First-principles data

According to DFT-r2SCAN, an O atom (bonded to 2 In, 1 Ga and 1 Zn; 2.95 Å from the defect) at an O vacancy holding one H (charge +1; as H on metal; the missing O was bonded to 2 In and 1 Ga; nearest metals Ga at 1.8 Å, In at 2.3 Å, In at 2.4 Å, Ga at 3.3 Å and Zn at 3.4 Å) in low-density a-InGaZnO4 model with ρ = 4.75 g·cm⁻³ (remark: not checked against measurements; a learned potential made the glass; without the cell's charged background, about 0.2 eV higher per unit of positive charge; with the core hole its sign may differ) has an initial-state O 1s binding-energy shift (relative to its element's mean in the defect-free film) of 0.61 eV and an initial-state O 1s binding-energy shift (relative to the same atom without the defect) of 0.23 eV.